First-principles data

| Crystal | Symmetry | Theory | Result |
|---|---|---|---|
| triclinic PdPtTe₁₀ | P1̄ | PET-OMat-S (machine-learned potential) | arithmetic mean of the Voigt and Reuss shear moduli 13.02 GPa; polycrystalline Young's modulus (Hill) 34.98 GPa; largest normal-mode wavenumber at the simulation cell's Brillouin-zone center 159.8 cm⁻¹; isotropic Poisson ratio (VRH) 0.344; isotropic aggregate V_P 2.736 km/s; aggregate shear-wave velocity V_S 1.335 km/s |
| tetragonal Cu₂CdSiSe₄ | I4̄2m | PET-OMat-S+D3(BJ) (machine-learned potential) | arithmetic mean of the Voigt and Reuss shear moduli 22.69 GPa; polycrystalline Young's modulus (Hill) 61.29 GPa; elastic stiffness coefficient c11 89.48 GPa; elastic stiffness coefficient c12 63.15 GPa; elastic stiffness coefficient c13 58.78 GPa; elastic stiffness coefficient c33 77.93 GPa |
| tetragonal Ca₂SbBr | P4/mmm | MACE-MPA-0 (machine-learned potential) | arithmetic mean of the Voigt and Reuss shear moduli 22.32 GPa; polycrystalline Young's modulus (Hill) 55.48 GPa; elastic stiffness coefficient c11 55.90 GPa; elastic stiffness coefficient c12 29.60 GPa; elastic stiffness coefficient c13 13.20 GPa; elastic stiffness coefficient c33 103.6 GPa |
| hexagonal HfNbCSn | P6̄m2 | PET-MAD-S 1.6 (machine-learned potential) | arithmetic mean of the Voigt and Reuss shear moduli 77.18 GPa; polycrystalline Young's modulus (Hill) 193.5 GPa; elastic stiffness coefficient c11 218.8 GPa; elastic stiffness coefficient c12 69.16 GPa; elastic stiffness coefficient c13 98.98 GPa; elastic stiffness coefficient c33 206.7 GPa |
| Cs3Br2Cl | Cmcm | PET-OMAD-S (machine-learned potential) | arithmetic mean of the Voigt and Reuss shear moduli 4.88 GPa; polycrystalline Young's modulus (Hill) 12.95 GPa; largest normal-mode wavenumber at the simulation cell's Brillouin-zone center 108.6 cm⁻¹; alloy formation enthalpy from the P63/mmc parent compounds CsCl and CsBr 2.767 meV/atom; isotropic Poisson ratio (VRH) 0.328; isotropic aggregate V_P 2.265 km/s |
| cubic LiTiPtGa | F4̄3m | PBEsol | arithmetic mean of the Voigt and Reuss shear moduli 77.83 GPa; polycrystalline Young's modulus (Hill) 199.1 GPa; elastic stiffness coefficient c11 201.7 GPa; elastic stiffness coefficient c12 124.4 GPa; elastic stiffness coefficient c44 123.9 GPa |
| tetragonal AgHg₂AlSe₄ | I4̄2m | PBEsol | arithmetic mean of the Voigt and Reuss shear moduli 16.11 GPa; polycrystalline Young's modulus (Hill) 44.09 GPa; elastic stiffness coefficient c11 70.44 GPa; elastic stiffness coefficient c12 50.01 GPa; elastic stiffness coefficient c13 49.55 GPa; elastic stiffness coefficient c33 65.34 GPa |
| triclinic K₃RbSnGeAs₄ | P1 | MACE-MPA-0 (machine-learned potential) | arithmetic mean of the Voigt and Reuss shear moduli 5.54 GPa; polycrystalline Young's modulus (Hill) 15.30 GPa; largest normal-mode wavenumber at the simulation cell's Brillouin-zone center 219.4 cm⁻¹; alloy formation enthalpy from the Cm parent compounds K₃RbGe₂As₄ and K₃RbSn₂As₄ 4.783 meV/atom; isotropic Poisson ratio (VRH) 0.382; isotropic aggregate V_P 2.915 km/s |
| hexagonal Hf₂GeN | P6₃/mmc | SevenNet-0 (machine-learned potential) | arithmetic mean of the Voigt and Reuss shear moduli 48.77 GPa; polycrystalline Young's modulus (Hill) 130.2 GPa; elastic stiffness coefficient c11 206.4 GPa; elastic stiffness coefficient c12 96.05 GPa; elastic stiffness coefficient c13 108.5 GPa; elastic stiffness coefficient c33 151.9 GPa |
| rhombohedral La₆TeS₁₂ | R3̄ | PET-OMat-S (machine-learned potential) | arithmetic mean of the Voigt and Reuss shear moduli 15.05 GPa; polycrystalline Young's modulus (Hill) 41.30 GPa; elastic stiffness coefficient c11 80.07 GPa; elastic stiffness coefficient c12 46.87 GPa; elastic stiffness coefficient c13 40.91 GPa; elastic stiffness coefficient c33 69.85 GPa |
| tetragonal Mg₂AgGaS₄ | I4̄2m | PET-MAD-S 1.6 (machine-learned potential) | arithmetic mean of the Voigt and Reuss shear moduli 20.30 GPa; polycrystalline Young's modulus (Hill) 54.78 GPa; elastic stiffness coefficient c11 78.49 GPa; elastic stiffness coefficient c12 53.41 GPa; elastic stiffness coefficient c13 52.39 GPa; elastic stiffness coefficient c33 72.27 GPa |
| rhombohedral NaSnAs | R3m | MACE-MPA-0 (machine-learned potential) | arithmetic mean of the Voigt and Reuss shear moduli 15.50 GPa; polycrystalline Young's modulus (Hill) 39.57 GPa; elastic stiffness coefficient c11 58.01 GPa; elastic stiffness coefficient c12 16.84 GPa; elastic stiffness coefficient c13 15.35 GPa; elastic stiffness coefficient c33 54.52 GPa |